{"compound": "Li₂FeO₃", "space_group": "C2/m", "system": "-2% biaxial strain in the (001) plane", "method": "vdW-DF", "density of states within about 0.4 eV of the Fermi energy [states/eV per atom]": 0.417, "largest local magnetic moment (spin contribution) [μB]": 1.696}
{"compound": "NaLiTi₂O₄", "space_group": "C2/m", "system": "+2% biaxial strain in the (001) plane", "method": "DFT-PBEsol", "lattice parameter a [angstrom]": 10.82, "cell length b [angstrom]": 2.979, "c-axis length [angstrom]": 5.033, "calculated density [g/cm3]": 3.934, "nearest-neighbor distance averaged over all atoms [angstrom]": 2.086, "minimum first-shell distance around O [angstrom]": 2.027}